Computed values

EV93 predicts that the (001) surface of KScTi2O6 (space group C2/c) (11.7 Å film) has a computed lowest direct bandgap of 3.300 eV.